Simulation summary

We ran PBEsol on tetragonal Ge2CoZnS4 in P4/mmm (remark: doubtful) and found that its largest spin moment on one atom is 0.879 μB.
When a sheet of TaSe2 (biaxially strained in plane by -1.2%) is calculated with PBE, the density of states within about 0.2 eV of the Fermi level is 0.810 states/eV per atom, the energy relative to the unstrained cell is 4.320 meV/atom and the mean in-plane stress, positive in tension is -1.653 N/m.
We ran WC on a sheet of Sb2SeTe2 (+4.8% biaxial strain in its plane) (remark: without LO-TO splitting) and found that its top optical phonon is 169 cm-1.
When NaCl-type ZrS is calculated with PBEsol, the elastic constant C44 is 29.70 GPa.